Computed values

CdHgSSe in P3m1 (+2% biaxial strain in the (0001) plane, other dimensions held) was studied in DFT (LDA), where its energy relative to the unstrained cell equals 8.254 meV/atom and its mean in-plane stress, positive in tension equals 2.528 GPa.
alpha-silicon nitride in No. 159 ((0001)-plane biaxial strain: +0.5%) was studied in DFT (PBEsol), where its energy relative to the unstrained cell equals 0.715 meV/atom and its mean in-plane stress, positive in tension equals 2.366 GPa.